Formula & Symmetry & Functional & Remark & Energy of mixing from VPd3 and VCu3 in the I4/mmm structure [meV/atom] \\
\hline
Pd3Cu3V2 & #21 & WC & not the ground state; doubtful: it includes the strain energy of another functional's geometry & -37.35 \\